1. Al2SiO5 in non-crystalline form, reaction Al-O + HF → Al-F + H-O of one molecule with one Al-O bond, at one 1.72 Å bond picked for a low transition state, with the attacked Al bonded to 4 O, and the leaving O to 1 Si and 1 Al at an angle of 156° to the bond, in the product: r2SCAN+rVV10 (remark: a learned potential made the glass; other bonds change too; the molecule splits at another bond first; the attacked bond doesn't fully break) Al–O distance (attacked atom to leaving atom) 1.90 Å, distance from the molecule-derived F to the attacked Al site 1.84 Å, d(F_molecule–H_transferred) 2.53 Å, distance between the leaving O and the transferred H 1.05 Å